{"compound": "In₂Sc₂S(11-20) surface", "space_group": "R-3m, rhombohedral", "system": "7.0 Å thick", "method": "HSE06", "work function Φ [eV]": 3.31}
{"compound": "LaPdGaAl2", "space_group": "Imm2", "system": "(010) surface, 8.7 Å film", "method": "BEEF-vdW", "work function Φ [eV]": 4.08}
{"compound": "Sn₆Au₃Ni₂Pd(10-10) surface", "space_group": "P-3m1, trigonal", "system": "3.6 Å thick", "method": "r2SCAN", "work function Φ [eV]": 4.48}
{"compound": "AlInTe₃", "space_group": "R3m, rhombohedral", "system": "free-standing 2D crystal, 2-layer slab", "method": "optB86b-vdW", "remark": "doubtful", "work function Φ [eV]": 5.33}
{"compound": "InSn2Se4", "space_group": "I-42d", "system": "(110) surface, 7.0 Å film", "method": "HSE06", "work function Φ [eV]": 5.21}
{"compound": "Sc₆CN₂", "system": "(100) surface slab, ≈14-Å-thick layer, indices in the ordered crystal's lattice basis", "method": "HSE06", "work function Φ [eV]": 2.49}
{"compound": "Ni₂Pt(100) surface", "space_group": "C2/m, monoclinic", "system": "7.7 Å thick", "method": "HSE06", "remark": "doubtful: the cells may be in different spin or electronic states, so their differences needn't come from the stated change", "work function Φ [eV]": 4.30}
{"compound": "L12 TiIr3", "space_group": "Pm-3m", "system": "(311) surface, 3.5 Å film", "method": "vdW-DF-C09", "work function Φ [eV]": 4.43}
{"compound": "TiRu2Ni3Al4", "space_group": "P4mm", "system": "(110) surface, 4.2 Å film", "method": "PBEsol", "work function Φ [eV]": 4.66}
{"compound": "SnPt₃(10-10) surface", "space_group": "P6₃/mmc, hexagonal", "system": "9.8 Å thick", "method": "r2SCAN", "work function Φ [eV]": 4.67}
{"compound": "Rh₂KP₂(101) surface", "space_group": "I4/mmm, tetragonal", "system": "7.4 Å thick", "method": "PBEsol", "work function Φ [eV]": 4.39}
{"compound": "Ca3PdCu", "system": "(010) film, about 8 Å thick (on the ordered crystal's own axes), with La for the outermost Ca", "method": "HSE06", "work function Φ [eV]": 2.77}
{"compound": "Zn₂LaAs₂(11-20) surface", "space_group": "P-3m1, trigonal", "system": "8.5 Å thick", "method": "r2SCAN", "work function Φ [eV]": 3.40}
{"compound": "Au₂Ti₂C(10-11) surface", "space_group": "R-3m, rhombohedral", "system": "5.2 Å thick", "method": "HISS", "work function Φ [eV]": 3.90}
{"compound": "Ga₂Ag₃Sr(100) surface", "space_group": "C2/m, monoclinic", "system": "14.8 Å thick", "method": "HSE06", "work function Φ [eV]": 3.26}
{"compound": "AlNi₅(10-10) surface", "space_group": "P-62m, hexagonal", "system": "7.4 Å thick", "method": "PBEsol", "work function Φ [eV]": 4.64}
{"compound": "ReMoSe₄", "space_group": "Cm, monoclinic", "system": "free-standing 2D crystal, 2-layer slab", "method": "rev-vdW-DF2", "work function Φ [eV]": 4.47}
{"compound": "orthorhombic SnTi₃(010) surface", "system": "15.6 Å thick", "method": "HSEsol", "work function Φ [eV]": 4.09}
{"compound": "SnTi₃C(100) surface", "space_group": "P4/mbm, tetragonal", "system": "8.9 Å thick", "method": "r2SCAN", "work function Φ [eV]": 2.87}
{"compound": "silicon monosulfide (SiS)", "system": "neutral sulfur-on-silicon antisite (SSi) in a sheet, 48-atom supercell", "method": "r2SCAN", "remark": "doubtful", "work function Φ [eV]": 5.81}
{"compound": "L21 AlNi₂Sc(110) surface", "system": "8.5 Å thick", "method": "HSE06", "work function Φ [eV]": 3.87}
{"compound": "ZrScPSe(11-20) surface", "space_group": "R3m, rhombohedral", "system": "7.3 Å thick", "method": "PBEsol", "work function Φ [eV]": 3.61}
{"compound": "Al₂Zn₂Pd₃(0001) surface", "space_group": "R-3m, rhombohedral", "system": "13.6 Å thick", "method": "r²SCAN-L", "work function Φ [eV]": 4.19}
{"compound": "Bi₂CuCs₅(10-10) surface", "space_group": "R-3m, rhombohedral", "system": "5.6 Å thick", "method": "optB88-vdW", "work function Φ [eV]": 1.76}
{"compound": "ScZrRuIn", "space_group": "P4mm", "system": "(110) surface, 4.5 Å film", "method": "HISS", "remark": "doubtful", "work function Φ [eV]": 4.00}
{"compound": "Ag₄Au", "system": "(001) surface slab, ~10 Å thick ({100} of the parent cubic lattice)", "method": "PBEsol", "remark": "doubtful", "work function Φ [eV]": 4.31}
{"compound": "CuSrGe(110) surface", "space_group": "I4₁md, tetragonal", "system": "12.1 Å thick", "method": "LDA", "work function Φ [eV]": 3.60}
{"compound": "NbTa₆(100) surface", "space_group": "C2/m, monoclinic", "system": "15.4 Å thick", "method": "PBEsol", "work function Φ [eV]": 4.15}
{"compound": "CrW₃V₄(110) surface", "space_group": "P4/mmm, tetragonal", "system": "10.7 Å thick", "method": "PBEsol", "work function Φ [eV]": 4.86}
{"compound": "NiNb₄As(101) surface", "space_group": "P4/mcc, tetragonal", "system": "3.9 Å thick", "method": "HSE06", "work function Φ [eV]": 4.03}
{"compound": "Zn₄ZrHf", "system": "(100) surface slab, ~8 Å thick ({11-20} of the parent hexagonal lattice), outermost Zn replaced by Cd", "method": "optB88-vdW", "work function Φ [eV]": 4.50}
{"compound": "Y₂SiSe(001) surface", "space_group": "I4₁/amd, tetragonal", "system": "8.6 Å thick", "method": "r²SCAN+SOC", "work function Φ [eV]": 3.61}